Calculated properties

CdZn2SeTe2 [P3m1], uniaxially strained by +1.5% along [11-20]; r²SCAN; atomic volume: 28.9 Å³ per atom
Au4CoSn2S7 [C2]; HSE06 (remark: not the ground state); atomic volume: 26.3 Å³ per atom
ZrTeBrI [R3m]; PET-OMat-S+D3(BJ) (machine-learned potential) (remark: doubtful: the cell is unstable against strain in DFT); elastic tensor component C11: 49.62 GPa; elastic tensor component C12: 82.79 GPa; elastic tensor component C13: 14.49 GPa; elastic tensor component C33: 26.54 GPa; elastic tensor component C44: 7.24 GPa
CuCd2GaS4 [Pmn21], on the lattice of CuCd2GaSe4; HSE06; theoretical min. direct gap: 1.537 eV; median photon energy of the optical transitions: 6.263 eV
Hf2TiS6 [C2/m]; r2SCAN+D3(BJ); S-site bond length averaged over the 3 nearest neighbours: 2.497 Å
Fe2P2O7 [P21/c]; HSE06; largest atomic spin magnetic moment: 3.406 μ_B
hexagonal CdSe; optB88-vdW; effective mass of electrons: 0.05 m₀ [experiment: electron mass = 0.13 m_e (at Γ)]
La2InO2 [I4/mmm], -0.8% (001) biaxial strain; PET-OMAD-S (machine-learned potential); atomic volume: 23.0 Å³ per atom
PdNi2Al [P4/mmm]; PBEsol+DMFT; highest long-lived on-site d-electron moment in the paramagnetic (PM) phase: 0.221 μ_B; maximum instantaneous local moment of a d shell: 1.006 μ_B; mass enhancement m*/m: 1.830
RuSi3O8 [Immm]; SevenNet-l3i5 (machine-learned potential); bulk elastic modulus: 299 GPa
C9H7P3 [P-1], +2% (001) biaxial strain; rVV10 (remark: doubtful); effective mass of electrons: 1.92 m₀
Mg2Ta2Sc [I4/mmm]; r²SCAN; formation energy from the elements: 0.20 eV atom⁻¹
Mn2IrO4 [Cmmm]; PBEsol+DMFT; highest long-lived on-site d-electron moment in the paramagnetic (PM) phase: 4.721 μ_B; maximum instantaneous local moment of a d shell: 4.753 μ_B
vacancy-ordered double perovskite Cs2PtCl6, uniaxially strained by +1.6% along [110], zero transverse strain; PBEsol (remark: doubtful); directional harmonic mean hole mass ⟨1/mh*⟩⁻¹: 3.296 m₀
Mn2Co3Zn [P-3m1]; MACE-MPA-0 (machine-learned potential); bulk elastic modulus: 163 GPa
LaRhAl4Si2 [P4/mmm]; HSE06; theoretical energy band gap: 0.00 eV